Within r²SCAN on HSE06 geometries, Au_Si in 3C-silicon carbide (3C polytype, charge -2, spin 1/2, about Cs symmetry, nucleus: C with 4 Si at 1.87 to 1.91 Å, 2.92 Å from the atom with the most spin, mean of 2 alike) is found to have a net spin on the atom (in its Voronoi cell) of 0.030 electrons.
Randomly distributed Ni_W substitutional defects in tungsten (Im3̄m, cubic) (concentration of 3.0 per 100 host sites) was studied in PBEsol, where its density equals 19.4 g/cm³ and its volume change from the perfect crystal with as many sites (uncertain by 0.5 points or more) equals -0.8 %.
Within r²SCAN on r²SCAN+rVV10 geometries, one triplet O2 molecule in a-Y₂Si₂O₇ (at one cell's bottleneck, in a ring of 2 Y, 3 Si and 5 O atoms, centred 1.28 Å from the nearest atom of the undisturbed glass, closest contact O to O 2.30 Å) (remark: not checked against measurements; a learned potential made the glass; bonds of the glass change; the search can miss sites where the gas takes an electron or reacts; the gas is partly an ion, which semilocal DFT favours; a lower path may be missing) is found to have a barrier to permeation (highest point of the easiest path through the glass, relative to the free gas) of 3.20 eV and a barrier to diffusion (highest point of the easiest path through the glass, relative to the lowest site) of 2.69 eV.
Within r²SCAN on HSE06 geometries, Co_Zr in monoclinic zirconium dioxide (charge +1, spin 2, about C1 symmetry, nucleus: O with 1 Co at 1.73 Å and 2 Zr at 2.25 to 2.26 Å, 1.73 Å from the atom with the most spin) (remark: a lower, rearranged state exists; the ground state is unsure) is found to have a quadrupole coupling eQVzz/h of ¹⁷O of -3.46 MHz and a net spin on the atom (in its Voronoi cell) of 0.379 electrons.